{"compound": "Hf2N2S", "space_group": "No. 194", "method": "DFT-PBEsol", "average volume per atom [Å³/atom]": 13.9}
{"compound": "L12 Ni3Ge", "space_group": "Pm-3m", "system": "at 8 GPa", "method": "PET-OMAD-S (machine-learned potential)", "lowest Γ-point phonon frequency excluding acoustic modes (imaginary reported as negative) [cm⁻¹]": 185.7}
{"compound": "HfSSe", "space_group": "No. 156", "system": "+0.5% biaxial strain parallel to (0001)", "method": "DFT (LDA)", "average volume per atom [Å³/atom]": 21.8}
{"compound": "TiRh2Al", "space_group": "No. 123", "method": "DFT-r2SCAN", "density of states within about 0.2 eV of the Fermi energy [states/eV per atom]": 0.782, "mean magnitude of the group velocity on the Fermi surface [10⁵ m/s]": 3.079}
{"compound": "Fe3Co2Mn", "space_group": "No. 164", "system": "+1.5% biaxial strain parallel to (0001)", "method": "DFT-PBEsol", "average volume per atom [Å³/atom]": 11.2}
{"compound": "GaInPSb", "space_group": "No. 25", "method": "WC", "remark": "without LO-TO splitting", "top zone-centre optical mode [cm⁻¹]": 303}
{"compound": "Ni2TiVO6", "space_group": "No. 146", "method": "DFT-r2SCAN", "magnetic moment [μB/atom]": 0.50}
{"compound": "KLaCrO3", "space_group": "C2", "method": "DFT-PBEsol", "average volume per atom [Å³/atom]": 14.4}
{"compound": "In2TeO", "space_group": "No. 166", "method": "SevenNet-0 (machine-learned potential)", "E_form [eV/atom]": -0.46}
{"compound": "Si8Ge7C", "space_group": "F-43m", "system": "-1% biaxial strain in the (001) plane", "method": "GFN1-xTB (tight binding)", "density of states within about 0.4 eV of the Fermi energy [states/eV per atom]": 0.182, "strain energy per atom [meV atom⁻¹]": 1.664, "average in-plane stress (tensile positive) [GPa]": -1.215}
{"compound": "ordered Ta0.5Nb0.5N", "space_group": "No. 156", "system": "ε_[11-20] = -2%, uniaxial", "method": "DFT-PBEsol", "mean transverse strain ε_trans [%]": 0.508}
{"compound": "Ga3NAs2", "space_group": "No. 119", "method": "DFT-PBEsol", "C44 [GPa]": 58.58, "ν (Hill average)": 0.274, "theoretical Vickers hardness (H_v, empirical model) [GPa]": 7.254, "isotropic aggregate V_P [km/s]": 5.233, "v_t (polycrystal) [km/s]": 2.921, "θ_D from the mean sound velocity [K]": 367.2}
{"compound": "BeGa2O4", "space_group": "No. 11", "system": "+3.6% biaxial strain parallel to (001)", "method": "GFN1-xTB (tight binding)", "strain energy per atom [meV atom⁻¹]": 17.12, "average in-plane stress (tensile positive) [GPa]": 6.268}
{"compound": "Al2NP", "space_group": "No. 160", "system": "+2% biaxial strain parallel to (0001)", "method": "PBE+D3(BJ)", "out-of-plane strain normal to (0001) [%]": -0.845}
{"compound": "2H-SiC", "space_group": "P63mc", "system": "+1.2% biaxial strain in the (10-10) plane", "method": "DFT-PBEsol", "lattice parameter c [angstrom]": 5.111, "ρ [g/cc]": 3.151, "average nearest-neighbour interatomic distance [angstrom]": 1.889, "d_min(C–first shell) [angstrom]": 1.889, "maximum first-shell C–neighbour separation r_max [angstrom]": 1.917, "out-of-plane strain normal to (10-10) [%]": -0.382, "experiment": "unstrained SiC (2H (wurtzite), P63mc): a = 3.08, c = 5.05 Å; unstrained SiC (2H wurtzite, P63mc): density 3.2 g/cm³ (single crystal, X-ray density, X-ray diffraction)"}
{"compound": "Ni3Fe", "space_group": "No. 59", "system": "strained +4.5% in shear between [100] and [001]", "method": "DFT-PBE", "density of states within about 0.2 eV of the Fermi energy [states/eV per atom]": 0.845, "spin polarization near the Fermi level [%]": -62.10, "largest local spin magnetic moment μ_spin [μ_B]": 2.712, "strain energy per atom [meV atom⁻¹]": 4.700, "tangential stress [GPa]": 3.039, "experiment": "unstrained Ni3Fe (Cu3Au type, Pm-3m): ordered moment 2.99 μB (for Fe, ordered state)"}
{"compound": "ordered TiSi0.5Ge0.5", "space_group": "No. 47", "system": "5 GPa", "method": "DFT-PBEsol", "remark": "doubtful", "density of states at the Fermi level [states/eV per atom]": 0.510}
{"compound": "orthorhombic Mo2C", "system": "7.5 GPa", "method": "DFT (LDA)", "average volume per atom [Å³/atom]": 11.7}
{"compound": "CdZn2O3", "space_group": "Imm2", "system": "+3% biaxial strain in the (001) plane", "method": "DFT-PBEsol", "maximum first-shell Zn–neighbour separation r_max [angstrom]": 1.994, "out-of-plane strain normal to (001) [%]": -5.079}
{"compound": "O1-NiO2", "space_group": "P-3m1", "method": "GW (G0W0 from PBE)", "calculated direct gap E_g,dir [eV]": 1.762}
{"compound": "ordered W0.5Mo0.5", "space_group": "No. 40", "method": "TPSS", "remark": "doubtful", "density of states within about 0.2 eV of the Fermi energy [states/eV per atom]": 0.426}
{"compound": "ordered SnS0.5Se0.5", "system": "ultrathin sheet", "method": "DFT-PBEsol", "calculated energy band gap [eV]": 0.98}
{"compound": "LiInSn2O6", "space_group": "Pmm2", "system": "-1.5% biaxial strain in the (001) plane", "method": "DFT-HSE06", "calculated direct gap E_g,dir [eV]": 2.615}
{"compound": "AlAs", "system": "4 GPa", "method": "DFT-PBE", "static ε_r": 11.0, "experiment": "AlAs (zincblende, F-43m) at ambient pressure: static permittivity 10 (low frequency)"}
{"compound": "Mg2SnGeO6", "space_group": "No. 146", "method": "DFT-PBEsol", "E_form [eV/atom]": -2.16}
{"compound": "ordered Ga0.5Al0.5N", "space_group": "No. 123", "method": "DFT-PBE", "average volume per atom [Å³/atom]": 9.1}
{"compound": "Na6MnO4", "space_group": "No. 186", "method": "DFT-r2SCAN", "magnetic moment [μB/atom]": 0.45}
{"compound": "CsBaClBr2", "space_group": "No. 123", "method": "DFT-PBE", "G_Hill [GPa]": 6.35, "aggregate Young's modulus Y (VRH) [GPa]": 16.73, "C11 [GPa]": 35.49, "C12 [GPa]": 4.33, "C13 [GPa]": 4.34}
{"compound": "Cd3ZnSe4", "space_group": "P21", "system": "+1% uniaxial strain along [001]", "method": "PET-OMAD-S+D3(BJ) (machine-learned potential)", "average volume per atom [Å³/atom]": 25.8}
{"compound": "Gd2O2Se", "space_group": "P-3m1", "method": "HSE03", "magnetic moment [μB/atom]": 2.80}
{"compound": "In2GaAl4Sb7", "space_group": "No. 44", "method": "DFT-PBE", "remark": "doubtful: the gap is so narrow that the bands may be inverted", "harmonic mean of the directional hole effective masses [m_e]": 0.220}
{"compound": "Ga2Al2NAs3", "space_group": "No. 160", "method": "PET-MAD-S 1.6 (machine-learned potential)", "E_form [eV/atom]": -0.33}